Simulation summary

When tetragonal MoHfSr3O7 [I4mm] is calculated with PBE, the ΔE_f is -2.85 eV per atom.
We ran PBE+D3(BJ) on trigonal ReSTe [P-3m1] and found that its ΔE_f is -0.06 eV per atom.
When rhombohedral SnAuTeSe [R3m] is calculated with PBE+D3(BJ) (remark: doubtful: it includes the strain energy of another functional's geometry), the ΔE_f is -0.17 eV per atom.
We ran revPBE on trigonal PbCuNi2 [P3m1] (remark: doubtful: it includes the strain energy of another functional's geometry) and found that its ΔE_f is 0.26 eV per atom.
When tetragonal Sn2Au4Eu [I4/mcm] is calculated with PBE+U, the ΔE_f is -0.37 eV per atom.
We ran PBE on tetragonal SnMoS4 [P-4m2] (remark: doubtful: it includes the strain energy of another functional's geometry) and found that its ΔE_f is -0.13 eV per atom.
We ran r²SCAN on a nanosheet of ordered ReSSe0.5Te0.5 (remark: doubtful: it includes the strain energy of another functional's geometry) and found that its ΔE_f is -0.22 eV per atom.
We ran PET-OMat-S (machine-learned potential) on monoclinic Cu2BaAs2 [C2/m] and found that its ΔE_f is -0.51 eV per atom.
When VMoN2 [P3m1] (P3m1 order with 19% unlike pairs) is calculated with PBEsol, the ΔE_f is -1.00 eV per atom.
We ran SevenNet-0+D3(BJ) (machine-learned potential) on tetragonal ordered Ge0.5Si0.5O2 [I4_1md] and found that its ΔE_f is -2.24 eV per atom.
We ran PBEsol on rhombohedral ordered Zr0.2Ti0.4Hf0.4N [R3m] and found that its ΔE_f is -1.94 eV per atom.
When rhombohedral Ga5NP2As2 [R3m] is calculated with LDA (remark: doubtful: it includes the strain energy of another functional's geometry), the ΔE_f is -0.28 eV per atom.
We ran MS2 on rhombohedral ordered ZnSe0.5Te0.5 [R-3m] (remark: doubtful: it includes the strain energy of another functional's geometry) and found that its ΔE_f is -0.24 eV per atom.
When rhombohedral AlBiO3 [R3c] is calculated with SevenNet-0 (machine-learned potential), the ΔE_f is -2.12 eV per atom.
We ran r²SCAN on monoclinic V3NbTa4C4 [Pm] and found that its ΔE_f is -0.63 eV per atom.
When tetragonal Nb2PbSrO6 [P4/mmm] is calculated with PBE, the ΔE_f is -2.44 eV per atom.
When MgTi2S2Se2 [C2/m] is calculated with PBEsol, the ΔE_f is -1.34 eV per atom.
When tetragonal AlGa2YN4 [P-42m] is calculated with PET-OMat-S (machine-learned potential), the ΔE_f is -0.85 eV per atom.
We ran PBE on BiNbO4 [Cmmm] and found that its ΔE_f is -1.87 eV per atom.
We ran PBE on tetragonal Cu3RuW2Ti2 [I4mm] and found that its ΔE_f is 0.03 eV per atom.
We ran WC on CaHBr [P63/mmc] and found that its ΔE_f is -1.52 eV per atom.
We ran MACE-MPA-0+D3(BJ) (machine-learned potential) on orthorhombic Gd2OSe2 [Pnma] and found that its ΔE_f is -2.61 eV per atom.
When tetragonal In2Ni5Co4Eu [P4/mbm] is calculated with PBE+U, the ΔE_f is -0.05 eV per atom.
When trigonal ordered In0.5Ga0.5Sb0.5As0.5 [P3m1] is calculated with PBEsol, the ΔE_f is -0.10 eV per atom.